r2SCAN+rVV10//rev-vdW-DF2 gives the reaction Ir(CH2CHCHCH2)(Cp)* → Ir(Cp)* + CH2CHCHCH2* on Ir(211) precovered with 5.5 H per nm² (supercell area of 1.82 nm²) (remark: the same calculation in rev-vdW-DF2 missed its lab check on clean surfaces' barriers) an intrinsic activation energy of the surface step, from the adsorbed reactant of 0.11 eV, a transition-state energy referenced to the vapor-phase reactant of -3.75 eV and a transition-state energy relative to that on the clean surface, both referenced to the gas phase of 1.20 eV.